{"compound": "zinc-blende silicon carbide", "system": "boron-boron pair (B_C–B_Si), 3C polytype, charge -1, spin 1/2, about C3v symmetry, nucleus: C with 4 Si at 1.88 to 1.90 Å, 6.09 Å from the atom with the most spin, mean of 3 alike", "method": "DD-PBE0 on HSE06 geometries", "A_iso(¹³C) [MHz]": 6.02, "¹³C anisotropic hyperfine parameter b (A∥ = a + 2b) [MHz]": 1.26, "Voronoi spin population of the atom [electrons]": 0.011}